Calculated properties

1. Ta_W in freestanding 1L WS2 (2H phase, biaxial strain ε = +2%): rev-vdW-DF2 (remark: such values missed their lab check) ε(+1/0) − E_v -0.28 eV, donor ionization energy (+1/0) 1.73 eV, absolute (+1/0) transition level (vacuum level = 0) -6.15 eV, acceptor ionization energy (0/-1) 0.50 eV, E_c − ε(0/-1) 0.95 eV, absolute (0/-1) transition level (vacuum level = 0) -5.36 eV
2. amorphous In-Zn mixed oxide with a molar In-to-Zn ratio of 5:1, In atom (bonded to 6 O at 2.12 to 2.40 Å), no defects, quench #7: LAK on r2SCAN geometries (remark: such values missed their lab check, which had only other elements; a learned potential made the glass; the sign means little, as η is near 1) indium-115 quadrupolar coupling C_Q 218 MHz
3. YAG (yttrium aluminium garnet) (space group Ia-3d, cubic), gadolinium incorporated on the yttrium sublattice: r2SCAN with HSE06 band edges only stable charge state 0.00 e
4. amorphous Ga-Zn mixed oxide with a molar Ga-to-Zn ratio of 1:5, O atom (bonded to 1 Ga and 3 Zn; 2.71 Å from the defect) at interstitial H (charge +1; as a hydroxyl; nearest metals Zn at 2.4 Å, Zn at 2.5 Å, Zn at 2.6 Å, Zn at 2.6 Å and Ga at 2.8 Å): r2SCAN (remark: not checked against measurements; a learned potential made the glass; without the cell's charged background, about 0.2 eV higher per unit of positive charge; with the core hole its sign may differ) O 1s BE shift (initial state only) vs. mean O BE of the defect-free film 0.25 eV, initial-state O 1s core-level binding energy shift relative to the same atom in the defect-free structure 0.12 eV
5. Ni (space group Fm-3m), S trapped at a vacancy, ferromagnetic, S next to 12 Ni, including the vacancy's formation, S taken from S2 gas: r2SCAN on rescaled RPBE geometries (remark: not checked against measurements; this functional tends to overestimate metals' moments) solution energy E_sol excluding zero-point energy 0.00 eV, solution energy including RPBE zero-point energy 0.00 eV
6. cubic yttrium sesquioxide (space group Ia-3, cubic), vacancy on the yttrium sublattice, Y site, CN = 6 (O), d_avg = 2.28 Å, M = 2 μB (q = +1), 1 μB (q = 0): HISS (remark: the carrier changes its orbital on the way; from an extrapolated curve; such barriers missed their lab check, and real ones can be far lower) classical electron capture barrier at charge +1 from the configuration coordinate diagram 2.34 eV
7. initially bare NiSi(010) surface (Pnma, shortest axis b) at an adsorbed S coverage of 3.5 nm⁻², removal of one surface atom as Ni(g), 1.13 nm^2 surface supercell: rev-vdW-DF2//r2SCAN+rVV10 (remark: not checked against measurements; a rebuilt layer, which a real surface needn't reach; an upper bound; the starting surface has a lower form) energy required for removal at the least strongly held site found, any ligands being taken from the surface 6.13 eV
8. reactant adduct in the vapor-phase ligand-exchange step RhF6 + In(CH3)3 → Rh(CH3)F5 + In(CH3)2F, 2S + 1 = 4: ωB97X-D3(BJ) ΔS(298 K, 1 bar) relative to separated reactants -130.5 J/(mol K), fluorine–indium interatomic distance (shorter additional reactant–reactant bond) 2.12 Å, F-In Mayer bond index for the shorter of the additional bonds between the reactant fragments 0.38, F–In bond length for the longer additional bond between the two reactants 2.14 Å, Mayer bond order of the longer additional F-In bond between the two reactants 0.36, Hirshfeld partial charge summed over the first reactant's atoms -0.86 e
9. monoclinic hafnium(IV) oxide (space group P21/c, monoclinic), titanium incorporated on the hafnium sublattice paired with interstitial hydrogen, overall spin moment 1 μB when the defect charge is 0, 0 μB when it is -1, metastable arrangement when it is 0: r2SCAN (remark: one charge is never the lowest (negative U); from an extrapolated curve; such values missed their lab check) E_rel (q = -1, from the q = 0 geometry) 2.89 eV
10. wurtzite GaN (space group P63mc), Sn on Ga's site next to a vacancy of Ga, in its lowest form at each charge: HSE06 (remark: not checked against measurements) ΔV_rel (q = -1, E_F = E_V) 8.3 Å³, relaxation volume of the defect with charge -1, electron chemical potential at the CBM 2.2 Å³, linear strain dependence of the formation energy under in-plane biaxial tension on (001), defect charge -1, Fermi level pinned at the valence band edge -167 meV/%, dE_f/dε for uniaxial stress ∥ [100] (ε > 0 in tension, q = -1, E_F = E_VBM, min. over orientations) -74 meV/%, strain coefficient of the formation energy (tension positive) for uniaxial loading along [100] with free lateral relaxation, most positive over orientations, charge -1, Fermi level at E_V -45 meV/%
11. the second transition state in the aqueous cleavage of the Ge-O bond of Ge(OH)2F-OSiH3 (a cluster model of SiGe's oxide) by OH⁻, 3 further explicit waters, etchant at 1 mol/L, associative path; at this point: H transfer: B3LYP-D4/C-PCM r(Ge–O_leaving) 1.802 Å, magnitude of the imaginary frequency ν‡ 847 1/cm
12. 3C-SiC (space group F-43m), C on Si's site next to C on Si's site, 3C polytype, charge +1, spin 1/2, about Cs symmetry, nucleus: Si with 4 C at 1.87 to 1.90 Å, 1.9 Å from the atom with the most spin, mean of 2 alike: HSE06 (remark: the isotropic part lacks core polarization) weakest principal silicon-29 hyperfine coupling 30.9 MHz, median-magnitude eigenvalue of A(²⁹Si) 31.0 MHz, ²⁹Si principal hyperfine coupling constant of largest magnitude 33.7 MHz
13. ligand redistribution WOF4(g) + Ga(CH3)3(g) → WO(CH3)F3(g) + Ga(CH3)2F(g): r2SCAN-D4//ωB97X-D3(BJ) (remark: not checked against measurements; a lower saddle may exist) enthalpic barrier at 298 K from infinitely separated reactants along the singlet reaction path 13.2 kJ/mol
14. bare Co(0001) surface, surface Co atom (bonded to 9 Co, and to In of the adsorbate; level with the adsorbate-free surface's top heavy atom; one of 2 alike) beside the adsorbed product of the step InMe3 → InMe2* + Me*, coverage 1.19 × 10¹⁴ cm⁻²: PBEsol ΔSCF on r2SCAN+rVV10 geometries (remark: its lab check passed, but had no case like this; the product may have lower forms; about the mean of a spin-split line) Co 2p3/2 core-level shift with respect to the substrate line -0.13 eV
15. ordered Mg0.5Zn0.5Se (space group P-4m2, tetragonal), platinum incorporated on the magnesium sublattice, ordered alloy: HSE06 (remark: a charge may not be stable) lowest stable charge state -2 e
16. TiAl3 (titanium trialuminide) (space group I4/mmm, tetragonal), vacancy-mediated migration of potassium, on the Al sublattice, in a pair with one Al vacancy: r2SCAN local magnetic moment on K in the most stable configuration 0 μB, relaxation volume in the lowest-energy state 10.7 Å³, minimum K-Ti distance in the ground state 2.64 Å, minimum K-Al distance in the ground state 2.88 Å
17. YF3(010) slab, ligand transfer F* + BCl3 → Cl* + BFCl2, which hands Cl to a top Y atom (originally bonded to 8 F), 1.66 nm^2 surface supercell: ωB97M-V//r2SCAN+rVV10 (remark: not checked against measurements) energy of the most strongly bound state found relative to the separated reactants -1.63 eV, reaction energy from the deepest bound state found to the separated products 1.10 eV
18. aqueous reaction of water with the SiGe model cluster Si(OH)3-Ge(SiH3)3 that breaks the Si–Ge bond, associative pathway in pure water, 3 extra explicit H2O: LC-ωPBE-D3(BJ)/SMD//B3LYP-D4 (remark: this method missed its lab check) ΔG of the reactant complex vs. separated reactants (25 °C) 4.0 kJ/mol, ΔG(INT1, adduct) at 25 °C relative to separated reactants 61.0 kJ/mol, free energy of the second transition state (Si–Ge bond breaking and hydrogen transfer) with respect to the isolated reactants at 25 °C 69.0 kJ/mol, G_rel of intermediate 2 after bond scission and attachment of a new group to the center (25 °C, reference: separated reactants) 49.5 kJ/mol, Gibbs free energy of the product complex relative to the separated reactants at 25 °C -60.6 kJ/mol
19. free-standing (010) slab of nonpolar orthorhombic (Pbcn) ZrO2 with 6 cation layers, Miller indices referred to a 5.0 × 5.6 × 5.2 Å cell, 2 H2O adsorbed per 26 Å² surface cell on each side: LDA on r2SCAN+rVV10 geometries (remark: not checked against measurements) E(parent bulk) − E(monoclinic P21/c bulk) 198.1 meV per cation
20. WC (space group P-6m2), S trapped at a vacancy of W: RPBE on rescaled r2SCAN geometries (remark: not checked against measurements) log10 of the vacancy concentration per host atom required to trap 50% of the S at 100 °C -72.1, log10 of the vacancy concentration per host atom required to trap 50% of the S at 400 °C -40.2, log10 of the vacancy concentration per host atom required to trap 50% of the S at 800 °C -25.4
21. Ge(100)-(2×1), with one H on each dimer atom, reaction Ge-H* + SiH(NMe2)3 → Ge-SiH(NMe2)2* + HNMe2 (ligand exchange on a hydrogen-ended surface), 1.28 nm² cell: r2SCAN+rVV10 (remark: not checked against measurements) transition-state energy relative to the adsorbed state 0.76 eV, apparent activation energy (TS relative to the separated reactants) 0.19 eV, reverse activation energy from the adsorbed products 0.19 eV
22. TiSi (titanium monosilicide) (space group Pnma, orthorhombic), site-exchange disorder, LRO parameter η = 0.50 (η = 1 perfectly ordered, η = 0 random), spins initialized parallel: r2SCAN on PBEsol geometries (remark: the lattice partly rebuilt itself on relaxing; a cell changed shape, which a film might not allow; this functional tends to overestimate metals' moments; relaxed without spin) N(E_F) 0.61 states/(eV atom), energy per atom relative to the perfect crystal 0.390 eV atom⁻¹
23. clean copper (110) surface, ordered monolayer of the amine C6H7N (R-NH2 → RNH2*, R = phenyl): BEEF-vdW on rev-vdW-DF2 geometries (remark: this kind of calculation missed its lab check) molecular areal density of lowest energy per molecule (candidates 3.19, 3.72 and 4.46) 3.19 molecules/nm²
24. a single Ni adatom on bare wurtzite ZnO(10-10), unreacted with the surface: r2SCAN+rVV10 (remark: this method missed its lab check; the intact adatom is only metastable) −E_ads, relative to the free atom (positive for stable adsorption) 2.56 eV
25. Zn-on-Al substitutional defect near the amorphous Al2O3/amorphous InGaZnO4 heterointerface, site in the amorphous Al2O3 film, 1.3 Å off interface 2, CN = 4 (O): HSE06 (remark: one site in one model) net magnetic moment (spin only) in charge state 0 1 μB, length of the shortest bond formed by the Zn atom, with O, charge state 0 1.843 Å, IAO partial charge on Zn (charge state 0) 1.55 e, max. Hirshfeld spin per atom (O, q = 0) 0.81 μB
26. short-circuited NbN(110)/Hf0.5Zr0.5O2(001)/NbN(110) capacitor with a ferroelectric Pca2_1 film, 8 cation layers, ordered alloy, rock-salt NbN strained to match the film, abrupt interfaces, single domain, polarization referenced to cubic fluorite: PBEsol on r2SCAN+rVV10 geometries (remark: the same calculation in HSE06 missed its lab check) Schottky barrier for electrons Φ_Bn (P toward the contact) 0.27 eV
27. shorted capacitor of tetragonal (P42/nmc) ZrO2 (100) between O-ended RuO2(100) electrodes, 8 cation planes thick, clamped to the polar phase's lattice, pseudocubic indices, fourfold axis in the plane along the polar phase's long axis, rutile RuO2 strained to fit the film, single domain: r2SCAN+rVV10 (remark: not checked against measurements; an electrode reconstructed; an interface reacted) normal component of the zero-field polarization for the geometry of the film's central layers, measured from centrosymmetric cubic fluorite 0.3 μC cm⁻², perpendicular strain ε_⊥ at the centre of the film, measured from bulk with the same in-plane lattice 0.0 %
28. α-tin(II) oxide, fluorine incorporated on the oxygen sublattice paired with a vacancy on the oxygen sublattice, charge +1, atom: Sn with 2 O at 2.16 to 2.24 Å and 1 F at 2.43 Å, 2.2 Å from the defect: r2SCAN Sn Bader charge q (ground state) 0.91 e, change in Sn Bader charge relative to the perfect crystal -0.41 e
29. the reaction Pt(MeCp)* → Pt(cyclo[C(CH2)CHCHCHCH])* + H* on Pt(111): rev-vdW-DF2 (remark: this method missed its lab check; the barrier may be too low, as DFT didn't follow the whole path) reaction barrier measured from the adsorbed reactant 0.79 eV
30. Rh(CH2CHCHCH2)Cp adsorbed on Rh(100): rev-vdW-DF2 (remark: an adsorbate's ring lies on the surface, and has nearly left its metal) adsorption-induced change in zero-point energy -0.2 eV, Bader charge on the adsorbate (net) -0.36 e, ΔWF on adsorption, 1.82 nm² per adsorbate -0.90 eV, maximum harmonic vibrational wavenumber of the adsorbate 3103 1/cm
31. the second transition state in the aqueous cleavage of the Si-N bond of Si(OH)3-NHSiH3 (a cluster model of silicon nitride) by HF, 2 further explicit waters, etchant at 1 mol/L, associative path; at this point: Si-N breaks: ωB97M-V/SMD//B3LYP-D4 Wiberg bond index (WBI) for the Si-N bond to the departing group 0.22, net atomic charge of the silicon centre from intrinsic atomic orbitals 1.94 e, IAO partial charge of the leaving nitrogen atom -0.97 e
32. an extra P atom in amorphous TiB2, relaxed from the largest voids, mean over sites: PBEsol on r2SCAN geometries (remark: the same calculation in r2SCAN missed its lab check; a learned potential made the glass; the glass settled further at some sites; single hops understate the barrier to diffusion) lowest hopping barrier (single jump) 1.70 eV